Compound, Symmetry, System, Functional, Result
Mn1 Ta1 Zn1, "Ama2, No. 40", -, GGA-PBEsol, "near-Fermi-level density of states (DOS, window half-width ≈ 0.4 eV) 0.871 states/eV per atom"
C7 Hf3 Nb2 Ti2, "Imm2, No. 44", under 20 GPa pressure, GGA-PBE, "near-Fermi-level density of states (DOS, window half-width ≈ 0.4 eV) 0.233 states/eV per atom"
ordered Sn0.25Si1.25Ge0.5C, "P3m1, No. 156", (10-10)-plane biaxial strain: +1.5%, GGA-PBE, "near-Fermi-level density of states (DOS, window half-width ≈ 0.4 eV) 0.176 states/eV per atom; strain energy per atom 5.709 meV per atom; direction-averaged in-plane stress σip (positive for tension) 4.039 GPa"
Au2 Nb3 S6 Te1, "P-62m, No. 189", -, DFT-LDA, "near-Fermi-level density of states (DOS, window half-width ≈ 0.4 eV) 0.371 states/eV per atom"